Simulation summary

According to GFN1-xTB (tight binding), Ti2CN in R-3m (+6.75% [0001]/[11-20] shear strain) has a strain energy Es of 15.76 meV per atom and a τ_shear of 7.816 GPa.
At the PET-OMAD-S (machine-learned potential) level, CdPt2Sr2 in Immm (+6.75% [100]/[010] shear strain) shows a strain energy Es of 13.03 meV per atom and a τ_shear of 2.596 GPa.
At the GGA-PBE level, PbSi4C5 in R3m (+1.2% (0001) biaxial strain) shows a strain energy Es of 4.562 meV per atom and an average in-plane normal stress (+ tensile, − compressive) of 5.204 GPa.
According to PET-OMat-S (machine-learned potential), CrNb3Ti2N6 in P3m1 (uniaxially strained by -2% along [11-20]) has a strain energy Es of 3.241 meV per atom and a uniaxial tensile stress (negative in compression) of -5.169 GPa.
At the GGA-PBEsol level, Ni3PtGe4 in Pm (+1.5% (100) biaxial strain) (remark: doubtful) shows a strain energy Es of 3.618 meV per atom.
According to EAM (force field), ordered W0.5Mo0.5 in Cmme (-0.75% (001) biaxial strain) has a strain energy Es of 2.893 meV per atom and an average in-plane normal stress (+ tensile, − compressive) of -3.971 GPa.
According to GGA-PBEsol, AgLiCl2 in R-3m (uniaxial [1-100] strain of +1.6%, laterally clamped) has a strain energy Es of 0.619 meV per atom and a uniaxial tensile stress (negative in compression) of 0.845 GPa.
According to LDA, rock salt ZnO in Fm-3m (ε_biax = +4.5% in the (001) plane, all other strains zero) has a strain energy Es of 48.37 meV per atom and an average in-plane normal stress (+ tensile, − compressive) of 16.15 GPa.
At the GGA-PBEsol level, LuLaO3 in P3m1 (uniaxially strained by +1% along [0001]) shows a strain energy Es of 0.406 meV per atom and a uniaxial tensile stress (negative in compression) of 1.121 GPa.
At the SevenNet-0 (machine-learned potential) level, MnTe in Fm-3m (+1% biaxial strain in the (111) plane) (remark: not the ground state) shows a strain energy Es of 0.941 meV per atom and an average in-plane normal stress (+ tensile, − compressive) of 0.640 GPa.
At the PET-OMat-S (machine-learned potential) level, ordered Hf0.5Ti0.5Si2 in Amm2 (+1.2% [010]/[100] shear strain) shows a strain energy Es of 0.765 meV per atom and a τ_shear of 1.301 GPa.
According to GGA-PBE, a sheet of ordered W0.5Mo0.5S2 (biaxial strain ε∥ = +1%) has a strain energy Es of 2.613 meV per atom and a mean normal membrane stress (tension positive) of 1.605 N/m.
At the GGA-PBE level, orthorhombic NiGe in Pnma (+1% biaxial strain in the (001) plane) (remark: doubtful) shows a strain energy Es of 1.885 meV per atom.
At the PET-OMat-S (machine-learned potential) level, FeCo3Ni in Cm (-0.75% biaxial strain in the (001) plane) shows a strain energy Es of 1.064 meV per atom and an average in-plane normal stress (+ tensile, − compressive) of -2.106 GPa.
According to SevenNet-l3i5+D3(BJ) (machine-learned potential), SnTiBa2O6 in Amm2 (uniaxially strained by +1% along [001]) has a strain energy Es of 0.798 meV per atom and a uniaxial tensile stress (negative in compression) of 1.822 GPa.
At the PBE+D3(BJ) level, In2Ga2Se3Te in P3m1 (+1% biaxial strain in the (0001) plane) shows a strain energy Es of 1.233 meV per atom and an average in-plane normal stress (+ tensile, − compressive) of 0.700 GPa.
At the GGA-PBEsol level, SrTl in Pm-3m (+2.4% biaxial strain in the (001) plane) (remark: doubtful) shows a strain energy Es of 6.802 meV per atom.
At the PET-OMat-S+D3(BJ) (machine-learned potential) level, NbTa2AsO10 in Amm2 (-1.5% (001) biaxial strain) shows a strain energy Es of 3.887 meV per atom and an average in-plane normal stress (+ tensile, − compressive) of -2.580 GPa.
According to GFN1-xTB (tight binding), zinc blende InP (+1% (001) biaxial strain) has a strain energy Es of 1.263 meV per atom and an average in-plane normal stress (+ tensile, − compressive) of 0.760 GPa.
According to PET-MAD-S 1.6 (machine-learned potential), ordered Ga0.5Al0.5Sb in R3m (+1% (0001) biaxial strain) has a strain energy Es of 2.021 meV per atom and an average in-plane normal stress (+ tensile, − compressive) of 1.071 GPa.
At the GGA-PBEsol level, chalcopyrite TlCuSe2 (-2.25% (110) biaxial strain) shows a strain energy Es of 7.500 meV per atom and an average in-plane normal stress (+ tensile, − compressive) of -2.091 GPa.
At the PET-OMAD-S (machine-learned potential) level, Al2Ba3Si2 in Immm (+1% (001) biaxial strain) shows a strain energy Es of 1.381 meV per atom and an average in-plane normal stress (+ tensile, − compressive) of 0.691 GPa.
At the GGA-PBEsol level, ordered In0.5Ga0.5Te0.5Se0.5 in Ima2 (uniaxially strained by -1% along [100]) shows a strain energy Es of 0.545 meV per atom and a uniaxial tensile stress (negative in compression) of -0.643 GPa.
At the MACE-MPA-0 (machine-learned potential) level, IrLaRbO4 in I4mm (+1% (100) biaxial strain) shows a strain energy Es of 2.019 meV per atom and an average in-plane normal stress (+ tensile, − compressive) of 2.161 GPa.